Q: What does DFT-r2SCAN give for Sr4IrO6 (R-3c)?
A: The cell length a is 9.753 Å and the lattice parameter c is 11.84 Å.
As measured, it has a = 9.74, c = 11.9 Å (K4CdCl6 type, X-ray diffraction).

Task: estimate the vdW-DF-cx result for the (10-10) face of magnesium scandium boride MgSc2B6 (P6/mmm, #191) (slab thickness = 9.3 Å).
Answer: calculated energy band gap 0.00 eV

Task: estimate the DFT-r2SCAN result for a Ga atom occupying a Si lattice site (6-fold site) in MoTi2C2Si (P3m1, #156) (on 1 of 8 sublattice sites) (remark: doubtful: the cells may differ in a second way, such as a distortion that only some of them made, so their differences needn't come from the stated change).
Answer: mean distance between the dopant and its 6 nearest neighbours 2.716 Å

Q: What does OFR2 give for the (100) surface of LaTl5S4 (C2/m) (16.6 Å film)?
A: The E_vac − E_VBM is 4.70 eV.

Q: What does r2SCAN+rVV10 give for a neutral Ta self-interstitial in tantalum niobium molybdenum selenide Ta2NbMoSe8 (Imm2, #44) (24 atoms/cell) (remark: doubtful: the cells may differ in a second way, such as a distortion that only some of them made, so their differences needn't come from the stated change)?
A: The DOS within ~0.4 eV of E_F is 0.412 states/eV per atom.

Q: What does DFT-r2SCAN give for the (010) face of VCr5 intermetallic (Cmmm, #65) (slab thickness = 6.0 Å)?
A: The surface energy is 3.67 J m-2.

Task: estimate the rev-vdW-DF2 result for a neutral Y self-interstitial in Y6Au5Sn intermetallic (Cmmm, #65) (36 atoms/cell).
Answer: DOS within ~0.4 eV of E_F 0.716 states/eV per atom

Task: estimate the MS2 result for a two-dimensional crystal of SbTeCl (P3m1, #156) (number of layers: 2) (remark: doubtful).
Answer: E_vac − E_VBM 6.81 eV

Task: estimate the DFT-r2SCAN result for a Ga atom occupying a Sn lattice site (site 2 of 2) in SnSi2Ge3 (Pmm2, #25) (on 1 of 8 sublattice sites).
Answer: calculated E_gap (HOMO-LUMO) 0.000 eV

Task: estimate the DFT-r2SCAN result for a neutral Te vacancy defect in uranium bismuth telluride UBiTe (P4/nmm, #129) (24 atoms/cell).
Answer: DOS within ~0.4 eV of E_F 0.847 states/eV per atom, DOS spin polarization near E_F 70.72 %, net spin magnetisation per cell 23.73 μ_B and max. atomic spin moment m_s 2.805 μ_B

Q: What does DFT-r2SCAN give for a Bi atom occupying a Sb lattice site (site 2 of 2) in ordered AlP0.5Sb0.5 (R3m, #160) (on 1 of 8 sublattice sites)?
A: The calculated largest E_g near the Fermi energy is 0.589 eV and the calculated E_gap (HOMO-LUMO) is 0.589 eV.

Task: estimate the DFT-HSE06 result for ordered PtS0.5SeTe0.5 (P2_1, #4).
Answer: CBM effective mass 0.57 m₀

Q: What does sX-LDA give for Al2Si2P3Br3 (P31m, #157)?
A: The CBM effective mass is 1.24 m₀.

Task: estimate the DFT (LDA) result for the (110) surface of NbNi (P4/mmm) (9.6 Å film).
Answer: calculated energy band gap 0.00 eV

Task: estimate the DFT-PBEsol result for a (010) film of Ta5Ru (about 14 Å thick ({110} on the underlying cubic axes), with Nb for the outermost Ta).
Answer: E_vac − E_F 4.59 eV

Task: estimate the optB86b-vdW result for the (100) face of titanium aluminum nitride TiAlN (I-4m2, #119) (slab thickness = 8.3 Å).
Answer: E_vac − E_F 3.66 eV

Task: estimate the DFT-HSE06 result for a Hg atom occupying a Tl lattice site in sodium thallium indium sulfide Na2TlInS4 (P2/m, #10) (on 1 of 4 sublattice sites).
Answer: energy of substitution 1.20 eV

Q: What does r2SCAN+D3(BJ) give for a two-dimensional crystal of ordered Hf0.5Ti0.5TaSe4 (Cm, #8) (number of layers: 2)?
A: The DOS within ~0.2 eV of E_F is 0.433 states/eV per atom.

Task: estimate the optPBE-vdW result for the (10-10) face of CoPtCu4 intermetallic (P-3m1, #164) (slab thickness = 6.7 Å).
Answer: DOS within ~0.2 eV of E_F 0.724 states/eV per atom, DOS spin polarization near E_F -40.57 % and max. atomic spin moment m_s 1.663 μ_B

Q: What does DFT-PBEsol give for an Au atom occupying a Pt lattice site in Fe6CoPt intermetallic (I4/mmm, #139) (on 1 of 4 sublattice sites)?
A: The DOS within ~0.4 eV of E_F is 0.780 states/eV per atom, the DOS spin polarization near E_F is -36.34 %, the net spin magnetisation per cell is 71.95 μ_B and the max. atomic spin moment m_s is 2.749 μ_B.

Task: estimate the DFT-r2SCAN result for the (100) face of magnesium carbide Mg2C3 (C2/m, #12) (slab thickness = 18.6 Å).
Answer: surface energy 1.84 J m-2

Task: estimate the DFT-r2SCAN result for a neutral Ni vacancy defect in Nb6NiCu intermetallic (I4/mmm, #139) (32 atoms/cell).
Answer: DOS within ~0.4 eV of E_F 0.938 states/eV per atom

Q: What does DFT-r2SCAN give for the (100) surface of Pt2GeSi (Pmc21) (9.1 Å film)?
A: The surface energy is 1.38 J m-2.

Task: estimate the DFT-PBEsol result for the nickel silver selenide NiAgSe3 (C2/m, #12).
Answer: DOS within ~0.2 eV of E_F 0.422 states/eV per atom, Hill shear modulus 21.93 GPa, VRH-averaged elastic modulus E 60.86 GPa, Poisson's ratio ν_H in the Hill approximation 0.388, longitudinal wave speed c_L in a polycrystal 4.152 km/s and v_t (polycrystal) 1.778 km/s

Task: estimate the DFT (LDA) result for a P atom occupying a S lattice site (4-fold site) in scandium sulfide Sc3S4 (Cmmm, #65) (25% P doping).
Answer: DOS within ~0.4 eV of E_F 0.270 states/eV per atom

Q: What does DFT-HSE06 give for the (110) surface of MgHfCuZn (F-43m) (4.5 Å film) (remark: doubtful: it includes the strain energy of another functional's geometry)?
A: The surface energy is 1.30 J m-2.

Q: What does DFT-HSE06 give for the (001) face of barium iridium oxide Ba2IrO3 (Immm, #71) (slab thickness = 13.3 Å) (remark: doubtful: it includes the strain energy of another functional's geometry)?
A: The surface energy is 0.46 J m-2.

Task: estimate the DFT (LDA) result for half-Heusler RhHfAs (F-43m, #216).
Answer: calculated largest E_g near the Fermi energy 0.237 eV and calculated E_gap (HOMO-LUMO) 0.237 eV

Task: estimate the SG4 result for Zr7SnNb2C4N6 (Cm) (middle pair) (remark: doubtful: it includes the strain energy of another functional's geometry).
Answer: defect–defect interaction energy (negative if attractive) -0.135 eV

Q: What does HLE17 give for the gallium aluminum nitride Ga3Al4N7 (Cm, #8)?
A: The calculated largest E_g near the Fermi energy is 3.449 eV and the calculated E_gap (HOMO-LUMO) is 3.449 eV.

Q: What does DFT-PBEsol give for the (11-20) face of scandium zirconium phosphide ScZrP2 (R-3m, #166) (slab thickness = 7.4 Å) (remark: doubtful)?
A: The DOS within ~0.2 eV of E_F is 0.490 states/eV per atom.

Q: What does DFT-r2SCAN give for CsCl-type CoTi?
A: The net spin magnetisation per cell is 14 μ_B and the max. atomic spin moment m_s is 1.389 μ_B.